Calculated properties

Formula & Space group & Functional & Remark & Result \\
\hline
Chevrel-phase YbMo$_{6}$S$_{8}$ & - & r2SCAN & the magnetic order is undecided & net spin moment 0.04 μB/atom \\
MgAl & P4/mmm & r2SCAN & - & density 2.26 g/cm3; decomposition energy ΔE$_{d}$ (compound minus competing phases) 24 meV atom⁻¹; E$_{coh}$ 2.64 eV/atom; total density of states (TDOS) at E$_{F}$ 0.37 per eV per atom \\